formula & system & functional & remark & Ru 3d5/2 binding energy shift relative to the substrate peak [eV] & initial-state contribution to the Ru 3d5/2 core-level shift relative to the substrate peak [eV] & relaxation contribution to the Ru 3d5/2 chemical shift with respect to the substrate peak [eV] \\
\hline
bare (110) face of RuAl & surface Ru atom (bonded to H, 6 Al and 4 Ru, and to C of the adsorbate; 0.1 Å above the adsorbate-free surface's top heavy atom; one of 2 alike) beside intact adsorbed NiCp2, 1.00 nm⁻² coverage & r2SCAN ΔSCF on r2SCAN+rVV10 geometries & its lab check passed, but had no case like this; partly dissociated, with a bond stretched by over 18% & 0.11 & 0.15 & -0.04 \\